DFT results

Calculations on cubic Pt₇Sb in Fm3̄m with PBEsol yield a volume of 15.6 Å³ per atom.